Ge4SeTe3 (Cmmm)
functional: HSE06 hybrid DFT
lowest optical phonon at the zone centre (negative if imaginary): -120.3 cm⁻¹

Mn2FeNi (Pmm2), at 6 GPa
functional: MEAM (force field)
lowest optical phonon at the zone centre (negative if imaginary): 122.2 cm⁻¹

PtTa7 (#139), -0.5% uniaxial strain along [100]
functional: r2SCAN meta-GGA
lowest optical phonon at the zone centre (negative if imaginary): 101.1 cm⁻¹

FeNi2Te4 (#12), at 5 GPa
functional: r2SCAN meta-GGA
lowest optical phonon at the zone centre (negative if imaginary): 60.67 cm⁻¹